crystal  case  method  remark  result
reaction TiF4* + SiI3* → TiF3* + SiFI3* on Si-terminated C49-TiSi2(021) (axes a < c < b)  -  harmonic transition-state theory on optB88-vdW//rev-vdW-DF2  the same calculation in rev-vdW-DF2 missed its lab check on barriers; the surface itself rearranges; further bonds break past the saddle  log10 of the backward rate constant in s⁻¹ (300 °C, per site at unit coverages) 10.6
scission of surface-bound Al(CH₃)₃I into surface-bound Al(CH₃)₂I and CH₃ on the Al/Sc termination of Al₃Sc(111)  -  harmonic transition-state theory on r2SCAN+rVV10//rev-vdW-DF2  the same calculation in rev-vdW-DF2 missed its lab check on barriers; no saddle, as the path falls straight to the products  log10 of the backward rate constant in s⁻¹ (300 °C, per site at unit coverages) 5.1
*CH₃OH + *F → *CH₃O + *HF on Ru(0001)  -  harmonic transition-state theory on rev-vdW-DF2  this method missed its lab check on barriers  log10 of the backward rate constant in s⁻¹ (300 °C, per site at unit coverages) 11.5
the reaction C2* → 2 C* on Mo(110) precovered with 10.7 O per nm²  1.12 nm² cell  harmonic transition-state theory on RPBE//rev-vdW-DF2  the layer has a lower arrangement that the search missed; the layer rearranges into a higher form than its reference, and a lower one may exist  log10 of the backward rate constant in s⁻¹ (300 °C, per site at unit coverages) -7.0
Mo(NH₃)I* → MoI* + NH₃* on the Mo/N-terminated β-Mo₂N(001) surface  -  harmonic transition-state theory on r2SCAN+rVV10//rev-vdW-DF2  the same calculation in rev-vdW-DF2 missed its lab check on barriers; the program warned about an electronic state  log10 of the backward rate constant in s⁻¹ (300 °C, per site at unit coverages) 7.2
the reaction CH* → C* + H* on Al/Co-terminated CoAl(110)  -  harmonic transition-state theory on r2SCAN+rVV10//rev-vdW-DF2  the same calculation in rev-vdW-DF2 missed its lab check on barriers; a lower minimum than the products' lies just after the saddle; the slab's lower magnetic state isn't used  log10 of the backward rate constant in s⁻¹ (300 °C, per site at unit coverages) 5.2
surface reaction SiHCl₃_ads → SiCl₃_ads + H_ads on CoSi₂(110), Co/Si termination  -  harmonic transition-state theory on rev-vdW-DF2  this method missed its lab check on barriers; it probably has a faster way to split; no saddle was found on the path  log10 of the backward rate constant in s⁻¹ (300 °C, per site at unit coverages) 5.5; log10 of the reaction probability per collision from the gas (300 °C) -0.2
the reaction Al(CH3CH(CH2)CH3)3* → Al(CH3CH(CH2)CH3)2* + CH3CH(CH2)CH3* on Al-terminated Al3Ti(110)  -  harmonic transition-state theory on RPBE//rev-vdW-DF2  -  log10 of the backward rate constant in s⁻¹ (300 °C, per site at unit coverages) 4.2; log10 of the reaction probability per collision from the gas (300 °C) -12.8
dissociation of cyclo[CH(SiCl₃)CHCHCHCH]* into cyclo[CH(SiCl₂)CHCHCHCH]* and Cl* on the Si-terminated (112) surface of tetragonal MoSi₂  -  harmonic transition-state theory on r2SCAN+rVV10//rev-vdW-DF2  the same calculation in rev-vdW-DF2 missed its lab check on barriers; the surface itself rearranges  log10 of the backward rate constant in s⁻¹ (300 °C, per site at unit coverages) -10.7
carbon-depositing step CH₂C* → CH₂* + C* on mixed cobalt/silicon-terminated CoSi(100)  -  harmonic transition-state theory on RPBE//rev-vdW-DF2  the surface itself rearranges  log10 of the backward rate constant in s⁻¹ (300 °C, per site at unit coverages) 6.3
Cl atom transfer from adsorbed Nb(CH₃)₂Cl to the Si-terminated NbSi₂(101̄2) surface, leaving Nb(CH₃)₂*  -  harmonic transition-state theory on rev-vdW-DF2  this method missed its lab check on barriers; a bond is so stretched that an adsorbate may be little more than its pieces  log10 of the backward rate constant in s⁻¹ (300 °C, per site at unit coverages) 8.5
elementary step Rh(CO)₄* → Rh(CO)₃* + CO* on Rh(111) at an O precoverage of 4.0 nm⁻²  surface cell area 1.01 nm²  harmonic transition-state theory on RPBE//rev-vdW-DF2  the layer rearranges into a higher form than its reference, and a lower one may exist; the search may have missed a lower arrangement of the layer  log10 of the backward rate constant in s⁻¹ (300 °C, per site at unit coverages) 9.1
surface reaction SiHI₂_ads → SiI₂_ads + H_ads on NiSi(111), Ni/Si termination  -  harmonic transition-state theory on rev-vdW-DF2  this method missed its lab check on barriers; the surface itself rearranges; a bond is so stretched that an adsorbate may be little more than its pieces; no saddle, as the path falls straight to the products  log10 of the backward rate constant in s⁻¹ (300 °C, per site at unit coverages) 5.3
decomposition of adsorbed SiH₂OC(CF₃)(CHC(CF₃)(O)) to adsorbed hfac and SiH₂ on Ir(111)  hfac: hexafluoroacetylacetonate  harmonic transition-state theory on rev-vdW-DF2  this method missed its lab check on barriers; further bonds break past the saddle  log10 of the backward rate constant in s⁻¹ (300 °C, per site at unit coverages) 9.0
reaction Ti(CH3)Cl3* + Al* → Ti(CH3)Cl2* + AlCl* on Al-terminated γ-TiAl(110)  -  harmonic transition-state theory on r2SCAN+rVV10//rev-vdW-DF2  the same calculation in rev-vdW-DF2 missed its lab check on barriers; the energy of spin polarization is rev-vdW-DF2's; the slab's lower magnetic state isn't used  log10 of the backward rate constant in s⁻¹ (300 °C, per site at unit coverages) 5.8
H atom transfer from adsorbed CH₃NH to the Si-terminated TaSi₂(101̄2) surface, leaving CH₂NH*  -  harmonic transition-state theory on rev-vdW-DF2  this method missed its lab check on barriers; the surface itself rearranges  log10 of the backward rate constant in s⁻¹ (300 °C, per site at unit coverages) 3.1
reaction TiCl4* + Si* → TiCl3* + SiCl* on Si-terminated TiSi(210) (axes b < c < a)  -  harmonic transition-state theory on optB88-vdW//rev-vdW-DF2  the same calculation in rev-vdW-DF2 missed its lab check on barriers  log10 of the backward rate constant in s⁻¹ (300 °C, per site at unit coverages) 5.4
the reaction Cu(acac)2* → Cu(acac)* + acac* on Al-terminated θ-CuAl2(001)  acac: acetylacetonate  harmonic transition-state theory on optB88-vdW//rev-vdW-DF2  the same calculation in rev-vdW-DF2 missed its lab check on barriers; the surface itself rearranges; the saddle has no imaginary mode on a rigid slab; it probably has a faster way to split  log10 of the backward rate constant in s⁻¹ (300 °C, per site at unit coverages) -3.1
cleavage of SiI₂CH₂CHCH₂* into CH₂CHCH₂* and SiI₂* on δ-Ni₂Si(100) terminated by Ni (axis convention b < a < c)  -  harmonic transition-state theory on RPBE//rev-vdW-DF2  a bond is so stretched that an adsorbate may be little more than its pieces  log10 of the backward rate constant in s⁻¹ (300 °C, per site at unit coverages) 6.5
the reaction Ru(C2H5)Cl3* → Ru(C2H4)Cl3* + H* on Al-terminated RuAl(100)  -  harmonic transition-state theory on r2SCAN+rVV10//rev-vdW-DF2  the same calculation in rev-vdW-DF2 missed its lab check on barriers; the program warned about an electronic state  log10 of the backward rate constant in s⁻¹ (300 °C, per site at unit coverages) 1.2
the reaction CH3CH2C(O)CHCHCHCH* + O* → CH3CHC(O)CHCHCHCH* + OH* on Ni(111)  -  harmonic transition-state theory on RPBE//rev-vdW-DF2  close to its periodic image, so may depend on the cell's size; the barrier may be too low, as DFT didn't follow the whole path  log10 of the backward rate constant in s⁻¹ (300 °C, per site at unit coverages) 9.0
*CHNH₂ → *CHNH + *H on t-WSi₂(112) (tetragonal phase, Si-terminated)  -  harmonic transition-state theory on r2SCAN+rVV10//rev-vdW-DF2  the same calculation in rev-vdW-DF2 missed its lab check on barriers  log10 of the backward rate constant in s⁻¹ (300 °C, per site at unit coverages) 2.3
the reaction Al(CH3O)I* → AlI* + CH3O* on Al-terminated Al3Ta(110)  -  harmonic transition-state theory on RPBE//rev-vdW-DF2  the surface itself rearranges; the saddle has no imaginary mode on a rigid slab  log10 of the backward rate constant in s⁻¹ (300 °C, per site at unit coverages) 12.3
SiI₃CH₂CHCH₂ dissociation into CH₂CHCH₂ and SiI₃ on the Si-terminated (011) surface of IrSi (lattice axes b < a < c)  -  harmonic transition-state theory on RPBE//rev-vdW-DF2  -  log10 of the backward rate constant in s⁻¹ (300 °C, per site at unit coverages) -4.8; log10 of the reaction probability per collision from the gas (300 °C) -14.4
reaction Mo(Cp)* + H* → Mo* + CpH* on Si-terminated Mo3Si(110)  -  harmonic transition-state theory on rev-vdW-DF2  this method missed its lab check on barriers; only an estimate, as no saddle converged  log10 of the backward rate constant in s⁻¹ (300 °C, per site at unit coverages) 5.6
elementary step Al(CH₃)₃Cl* + Rh(PF₃)₂* → Rh(CH₃)(PF₃)₂* + Al(CH₃)₂Cl* on Al/Rh-terminated RhAl(110)  -  harmonic transition-state theory on RPBE//rev-vdW-DF2  only an estimate, as no saddle converged; further bonds break past the saddle  log10 of the backward rate constant in s⁻¹ (300 °C, per site at unit coverages) -0.9